Computed values

crystal, symmetry, case, method, remark, result
cubic Y2O3, Ia-3, "Si on Y's site next to a vacancy of O, charge -3, C1 symmetry, atom: the defect's Si, with 1 O and 4 Y as neighbours", r²SCAN, -, "on-site force constant (stiffest axis, with all other atoms held) 19.7 eV/Å²; on-site force constant (middle axis, with all other atoms held) 5.43 eV/Å²; on-site force constant (softest axis, with all other atoms held) 4.16 eV/Å²"
Si(100)-(2×1):H (one H per dimer atom), -, "reaction Si-H* + Al(OMe)3 → Si-Al(OMe)2* + MeOH (ligand exchange on a hydrogen-ended surface), in-plane supercell area of 1.18 nm²", RPBE//r2SCAN+rVV10, not checked against measurements, "activation barrier (from the adsorbed state) 0.81 eV; transition-state energy (relative to the separated reactants) 1.14 eV; reverse barrier (from the adsorbed products) 0.73 eV; overall barrier (largest rise from any state to a later one, desorption included) 1.14 eV"
zinc-blende InP, F-43m, "P on In's site, charge 0, C3v symmetry, local vibrational mode: the 2nd highest of 6, mostly of atoms other than the defect's P, 2-fold degenerate, in a phonon gap", HSE06 at r2SCAN's lattice, "its lab check passed, but had no case like this", "harmonic wavenumber (64-site cell, one k-point) 282 cm-1"
"Fe-substituted AlN in the zinc blende structure, with a Fe cation site fraction of 4.17%", -, "zero pressure, one Al46Fe2N48 SQS", r2SCAN+rVV10, -, mean Bader charge of Al 2.49 e; mean Bader charge of Fe 1.50 e; mean Bader charge of N -2.45 e
SiF2I2 adsorbed on Si-terminated HfSi(210) (axes b < c < a), -, -, detailed balance with unit sticking on r2SCAN+rVV10//rev-vdW-DF2, the same calculation in rev-vdW-DF2 missed its lab check on binding energies; an adsorbate has partly split, log10 of the desorption rate constant in s⁻¹ (200 °C) -3.6; log10 of the desorption rate constant in s⁻¹ (300 °C) -0.2; log10 of the desorption rate constant in s⁻¹ (400 °C) 2.3
the aqueous reaction HCl + Ga(OH)2(NHGaCl2(H2O))(H2O) → Ga(OH)2(NH2)(H2O) + GaCl3(H2O), -, "undissociated molecules at 1 mol/L in pure water, no explicit solvent", ωB97M-V/C-PCM//B3LYP-D4, checked against only a few measurements, Gibbs energy of reaction at 25 °C -51.0 kJ/mol
amorphous InGaZnO4 of low density (5.24 g/cm³), -, "Zn atom (bonded to 5 O; 3.76 Å from the defect) at an O vacancy with one H 3.1 Å away (charge -1; as H on metal; the missing O was bonded to 1 In, 2 Ga and 1 Zn; the metals nearest to the vacant site are Zn at 1.6 Å, In at 2.0 Å, Ga at 2.3 Å, In at 3.2 Å and Ga at 3.4 Å)", r²SCAN, "such values missed their lab check; a learned potential made the glass; it may ionize in a larger cell; metals trap two of the electrons, and in HSE06 such forms are almost never as stable as charge +1", quadrupole coupling C_Q of ⁶⁷Zn -23.9 MHz; field-gradient asymmetry η 0.83
amorphous Ru36Si54O10, -, "melt-quenched, atoms at rest", PBEsol + Kubo-Greenwood, "the same calculation in r2SCAN missed its lab check on glasses; the true value may be far higher, owing to localization; glasses richer in Si come out far too low; its elements have begun to separate, so it may depend on the cell's size; a learned potential made the glass", residual resistivity 574 μΩ cm
Al3Ir, "P63/mmc, no. 194", "unsupported Ø 1.35 nm nanowire with [2-1-10] axial orientation, made, modeled as a periodic Al30Ir10 cell of 40 atoms", r²SCAN, -, density of states at the Fermi level 0.317 states/(eV atom)
tungsten diffusion along the Σ11 (113)[1-10] symmetric tilt grain boundary in face-centered cubic iridium, -, -, r²SCAN, this method missed its lab check, migration barrier of the pair of substitutional W and a vacancy on Ir sites (along [1-10]) 1.45 eV; migration barrier of the pair of substitutional W and a vacancy on Ir sites (along [33-2]) 2.86 eV
Ge4SeS3, "P-1, no. 2", "Cu_Ge center, ordered alloy, Wyckoff 2i, site coordination 2 S + 1 Se, d_avg = 2.48 Å", HSE, this method missed its lab check, highest stable charge 0.00 e
bare (0001) surface of β-Si3N4, -, "band of the antisymmetric Si-N stretch of N bonded to three Si (mixed with the skeletal bend at Si bonded to four N; the lower in wavenumber of 2 such; one mode per cell) at the reacting site after the step SiMe3(NMe2) → SiMe3* + NMe2*, in-plane cell area of 1.5 nm²", rev-vdW-DF2, such values missed their lab check in r2SCAN+rVV10; the product may have lower forms, harmonic wavenumber 840 cm-1